Simulation summary

rock-salt LiCl (Fm-3m)
functional: DFT-r2SCAN
cv at 298 K: 1.09 J/g·K

BaTi2F10 (C2/c), at 300 K
functional: DFT-r2SCAN
50% quantile of the κL-weighted phonon frequency distribution: 46 cm^-1
90% quantile of the κL-weighted phonon frequency distribution: 416 cm^-1

NdNbO4 (C2/c), at 600 K
functional: DFT-r2SCAN
phonon frequency below which 50% of the heat is carried for a grain size of 100 nm: 83 cm^-1
phonon frequency below which 90% of the heat is carried for a grain size of 100 nm: 408 cm^-1

tetragonal Ca₂Sb (I4/mmm), hole transport
functional: r2SCAN + spin-orbit coupling
remark: The undoped crystal's own electrons and holes change the coefficient by 10 μV/K or more up to 10²⁰ per cm³ at 300 K, up to 10²¹ at 600 K and up to 10²¹ at 900 K, and the second set's often at heavier doping and lower temperature too. Those values, of which some even have their sign reversed, hang on the gap, and on giving electrons and holes the same relaxation time. r2SCAN usually makes a gap too narrow. HSE06 gives these bands a gap of 0.43 eV
maximum power factor per unit relaxation time (PF/τ) at 300 K: 12 ×10¹⁰ W/(m K² s)
maximum power factor per unit relaxation time (PF/τ) at 600 K: 12 ×10¹⁰ W/(m K² s)
maximum power factor per unit relaxation time (PF/τ) at 900 K: 6.4 ×10¹⁰ W/(m K² s)

C10H10LiNO3 (C2), holes
functional: r2SCAN + spin-orbit coupling
remark: The holes are so heavy that they may hop rather than move in bands, which the calculation assumes
Seebeck coefficient at 900 K and a carrier concentration of 1e+18 cm⁻³: 750 uV/K
Seebeck coefficient at 900 K and a carrier concentration of 1e+19 cm⁻³: 552 uV/K
Seebeck coefficient at 900 K and a carrier concentration of 1e+20 cm⁻³: 353 uV/K
Seebeck coefficient at 900 K and a carrier concentration of 1e+21 cm⁻³: 152 uV/K

tetragonal Cd₃BeTe₄ (I-42m)
functional: r2SCAN and r2SCAN+rVV10
remark: signs depend on the cell's orientation
r41: 4.09 pm/V
r63: 4.05 pm/V

AgAlSnTe4 (I-4), holes
functional: r2SCAN + spin-orbit coupling
remark: The undoped crystal's own electrons and holes change the coefficient by 10 μV/K or more up to 10¹⁹ per cm³ at 900 K, and the second set's often at heavier doping and lower temperature too. Those values hang on the gap, and on giving electrons and holes the same relaxation time. r2SCAN usually makes a gap too narrow. HSE06 gives these bands a gap of 0.96 eV
Seebeck coefficient at 300 K and a carrier concentration of 1e+18 cm⁻³: 335 uV/K
Seebeck coefficient at 300 K and a carrier concentration of 1e+19 cm⁻³: 166 uV/K
Seebeck coefficient at 300 K and a carrier concentration of 1e+20 cm⁻³: 91 uV/K
Seebeck coefficient at 300 K and a carrier concentration of 1e+21 cm⁻³: 52 uV/K

monoclinic KN₂SO₂F₅ (P2₁/m)
functional: r2SCAN+rVV10
remark: has imaginary modes; without LO-TO splitting
highest optical phonon frequency at Γ: 1435 cm^-1

double perovskite LiLa₂MoO₆
functional: r2SCAN+U
vib. free energy (50 K): 58 meV per atom
vib. free energy (100 K): 56 meV per atom
vib. free energy (200 K): 45 meV per atom
vib. free energy (298 K): 26 meV per atom
vib. free energy (600 K): -70 meV per atom
vib. free energy (1000 K): -254 meV per atom

Ti3InN (Pm-3m)
functional: DFT-r2SCAN
average linear TEC at T = 100 K: 2.1 ppm/K
average linear TEC at T = 200 K: 4.3 ppm/K
average linear TEC at T = 300 K: 5.3 ppm/K
average linear TEC at T = 400 K: 5.7 ppm/K
average linear TEC at T = 500 K: 5.9 ppm/K
average linear TEC at T = 700 K: 5.9 ppm/K

pyrochlore Bi₂Zr₂O₇
functional: DFT-r2SCAN
V/N: 14.0 A^3/atom

triclinic Gd₄Zr₃O₁₂ (P-1), for T = 300 K
functional: DFT-r2SCAN
κ_lat (a axis): 6.1 W/m·K
κL along b: 6.6 W/m·K
κL along c: 5.1 W/m·K

tetragonal Sr₂MnSi₂O₇ (P-42₁m)
functional: r2SCAN+U
computed smallest direct band-gap energy Eg,dir: 3.45 eV

orthorhombic NdNiSn (Pnma)
functional: DFT-r2SCAN
ρ (I ∥ a) at 300 K: 100 μΩ cm
ρ (I ∥ b) at 300 K: 56 μΩ cm
c-axis resistivity at 300 K: 96 μΩ cm

double perovskite Sr₂YOsO₆, for T = 600 K
functional: DFT-r2SCAN
κL: 1.9 W/m·K
isotope-pure lattice thermal conductivity (LTC): 1.9 W/m·K
κL at 100 nm grain size: 1.7 W/m·K
phonon thermal diffusivity: 0.68 mm²/s
CV: 2.83 MJ/(m³ K)
heat-capacity-weighted anharmonic phonon linewidth as a percentage of frequency: 5.5

rhombohedral Rb₄La₃CeSe₈ (R-3m), for T = 300 K
functional: r2SCAN+rVV10
50% quantile of the κL-weighted phonon frequency distribution: 50 cm^-1
90% quantile of the κL-weighted phonon frequency distribution: 101 cm^-1